DFT results

ωB97X-D3(BJ) predicts that gaseous BHMeCl⁻ (doublet, anion of: chloro(methyl)borane) (remark: the ion is at best metastable) has a Hirshfeld spin on the Me ligand of 0.14 and a Hirshfeld spin population ρ_spin(Cl) of 0.10.
ωB97X-D3(BJ) gives gaseous Mo(O)MeCl (name: chloro(methyl)oxomolybdenum) a Hirshfeld spin on the Me ligand of 0.07 and a Hirshfeld spin population ρ_spin(Cl) of 0.07.